ZrRhAl5 [P4/mmm, no. 123] by DFT (PBEsol) → formation energy -0.6 eV/atom
Zr5Te4 [I4/m, no. 87], (001) in-plane biaxial strain of +1.6% by OFR2 → density of states within about 0.2 eV of the Fermi level 0.666 states/eV per atom